Within r2SCAN+rVV10, half-Heusler TiNiSn (F-43m) is found to have a volumetric mass density of 7.33 g/cm³, an E_compound − E_competing phases of -139 meV/atom and an atomization energy per atom of 5.00 eV/atom. In the lab, it shows a density of 7.14 g/cm³ (AgAsMg type, powder, X-ray density).
Within DFT-PBEsol, cubic Ag5 Zn8 (No. 217) is found to have a volumetric mass density of 8.99 g/cm³, an E_compound − E_competing phases of -4 meV/atom and a density of states at the Fermi energy of 0.15 per eV per atom.
Within DFT-r2SCAN, Zr3SnN (Cmcm) is found to have a volumetric mass density of 7.35 g/cm³, an E_compound − E_competing phases of -7 meV/atom, an atomization energy per atom of 6.17 eV/atom and a density of states at the Fermi energy of 0.39 per eV per atom.
cubic Cd15 Ni1 O16 (No. 229) was studied in DFT-HSE06, where its volumetric mass density equals 8.12 g/cm³ and its E_compound − E_competing phases equals 21 meV/atom.
Within DFT-r2SCAN, Ba2ZrTiO6 (Fm-3m) is found to have a volumetric mass density of 6.16 g/cm³, an E_compound − E_competing phases of 1 meV/atom and an atomization energy per atom of 6.65 eV/atom.
Within DFT-r2SCAN, orthorhombic Hf23 N12 Zn1 (No. 25) is found to have a volumetric mass density of 13.06 g/cm³, an E_compound − E_competing phases of 116 meV/atom, an atomization energy per atom of 6.96 eV/atom and a density of states at the Fermi energy of 0.36 per eV per atom.
Hf2Ni2Pd (I4/mmm) was studied in DFT-r2SCAN, where its volumetric mass density equals 12.38 g/cm³, its E_compound − E_competing phases equals 68 meV/atom, its atomization energy per atom equals 5.76 eV/atom and its density of states at the Fermi energy equals 0.45 per eV per atom.
Ca5MgO6 (C2/m) was studied in r2SCAN+rVV10, where its volumetric mass density equals 3.43 g/cm³, its E_compound − E_competing phases equals 56 meV/atom and its atomization energy per atom equals 5.68 eV/atom.
Within r2SCAN+rVV10, monoclinic Ba3 Cu1 Zn3 (No. 12) is found to have a volumetric mass density of 5.35 g/cm³, an E_compound − E_competing phases of 50 meV/atom, an atomization energy per atom of 2.38 eV/atom and a density of states at the Fermi energy of 0.72 per eV per atom.
orthorhombic Bi1 In1 O4 (No. 65) was studied in DFT-r2SCAN, where its volumetric mass density equals 8.01 g/cm³, its E_compound − E_competing phases equals 30 meV/atom, its atomization energy per atom equals 3.95 eV/atom and its density of states at the Fermi energy equals 0.02 per eV per atom.
monoclinic Ag2 In1 Te3 (No. 12) was studied in r2SCAN+rVV10, where its volumetric mass density equals 6.09 g/cm³, its E_compound − E_competing phases equals 72 meV/atom, its atomization energy per atom equals 2.91 eV/atom and its density of states at the Fermi energy equals 0.22 per eV per atom.
Li3Zn(CO3)(PO4) (P21) was studied in DFT-r2SCAN, where its volumetric mass density equals 3.03 g/cm³, its E_compound − E_competing phases equals 37 meV/atom and its atomization energy per atom equals 5.00 eV/atom.
rhombohedral Ag16 O48 Ta15 W1 (No. 148) was studied in DFT-r2SCAN, where its volumetric mass density equals 9.25 g/cm³, its E_compound − E_competing phases equals 23 meV/atom, its atomization energy per atom equals 6.06 eV/atom and its density of states at the Fermi energy equals 0.08 per eV per atom.
Within r2SCAN+rVV10, monoclinic O5 Sc6 (No. 12) is found to have a volumetric mass density of 4.40 g/cm³, an E_compound − E_competing phases of 56 meV/atom, an atomization energy per atom of 6.51 eV/atom and a density of states at the Fermi energy of 0.47 per eV per atom.
Bi2MgO4 (C2/m) was studied in r2SCAN+rVV10, where its volumetric mass density equals 8.17 g/cm³, its E_compound − E_competing phases equals 52 meV/atom and its atomization energy per atom equals 4.39 eV/atom.
orthorhombic Al1 In2 N3 (No. 36) was studied in r2SCAN+rVV10, where its volumetric mass density equals 6.12 g/cm³, its E_compound − E_competing phases equals 8 meV/atom and its atomization energy per atom equals 4.56 eV/atom.
Within DFT-r2SCAN, orthorhombic Cu2 Sn1 Te4 Tl2 (No. 42) is found to have a volumetric mass density of 7.36 g/cm³, an E_compound − E_competing phases of 24 meV/atom and an atomization energy per atom of 2.93 eV/atom.
Within DFT-r2SCAN, monoclinic Ni3 Sn4 (No. 12) is found to have a volumetric mass density of 8.71 g/cm³, an E_compound − E_competing phases of 7 meV/atom, an atomization energy per atom of 4.03 eV/atom and a density of states at the Fermi energy of 0.39 per eV per atom. Measurements on it find a density of 8.65 g/cm³ (298 K).
hexagonal As3 Ba2 Cu6 (No. 189) was studied in DFT-r2SCAN, where its volumetric mass density equals 6.25 g/cm³, its E_compound − E_competing phases equals 45 meV/atom, its atomization energy per atom equals 3.76 eV/atom and its density of states at the Fermi energy equals 0.16 per eV per atom.
Within r2SCAN+rVV10, tetragonal As1 In2 Na1 Se2 (No. 119) is found to have a volumetric mass density of 4.55 g/cm³, an E_compound − E_competing phases of 49 meV/atom and an atomization energy per atom of 3.23 eV/atom.
Within DFT-r2SCAN, orthorhombic As1 Ho1 Mo1 Na2 O8 (No. 73) is found to have a volumetric mass density of 4.36 g/cm³ and an E_compound − E_competing phases of 34 meV/atom.
Within DFT-r2SCAN, trigonal C36 Cu1 Si35 (No. 156) is found to have a volumetric mass density of 3.29 g/cm³, an E_compound − E_competing phases of 69 meV/atom and an atomization energy per atom of 6.35 eV/atom.
Within DFT-r2SCAN, tetragonal Li1 Mg2 (No. 139) is found to have a volumetric mass density of 1.49 g/cm³, an E_compound − E_competing phases of -11 meV/atom, an atomization energy per atom of 1.72 eV/atom and a density of states at the Fermi energy of 0.30 per eV per atom.
trigonal Bi2 Fe1 O6 (No. 150) was studied in r2SCAN+U, where its volumetric mass density equals 8.14 g/cm³, its E_compound − E_competing phases equals 42 meV/atom and its density of states at the Fermi energy equals 0.19 per eV per atom.